Simulation summary

single oxygen vacancy with an added SH unit near the amorphous Al<sub>2</sub>O<sub>3</sub>/amorphous InGaZnO<sub>4</sub> heterointerface, 0.6 angstroms inside the Al<sub>2</sub>O<sub>3</sub> (amorphous) from interface 1
functional: TASK
remark: one site in one model; shallow levels aren't counted; the passivant doesn't stay bonded at the defect; includes a wider rearrangement of the stack
q(E<sub>F</sub> = E<sub>VBM</sub>), a-InGaZnO<sub>4</sub>: 4 e
equilibrium defect charge in the n-type limit, E<sub>F</sub> = E<sub>C</sub> of amorphous InGaZnO<sub>4</sub>: 1 e

near-interface oxygen vacancy in a-SiO<sub>2</sub>/a-InGaZnO<sub>4</sub>, 5.6 angstroms inside the SiO<sub>2</sub> (amorphous) from interface 1
functional: TASK
remark: one site in one model; shallow levels aren't counted
q(E<sub>F</sub> = E<sub>VBM</sub>), a-InGaZnO<sub>4</sub>: 2 e
equilibrium defect charge in the n-type limit, E<sub>F</sub> = E<sub>C</sub> of amorphous InGaZnO<sub>4</sub>: 1 e

near-interface oxygen vacancy in a-HfO<sub>2</sub>/a-InGaZnO<sub>4</sub>, layer: amorphous InGaZnO<sub>4</sub>, distance from interface 1: 6.3 Å, bonded atoms: 2 Ga + 1 In
functional: HISS
remark: one site in one model; shallow levels aren't counted; a nearby site is lower; a lower state of another sort isn't counted; includes a wider rearrangement of the stack; a lower structure may be missing
q(E<sub>F</sub> = E<sub>VBM</sub>), a-InGaZnO<sub>4</sub>: 2 e
equilibrium defect charge in the n-type limit, E<sub>F</sub> = E<sub>C</sub> of amorphous InGaZnO<sub>4</sub>: 0.00 e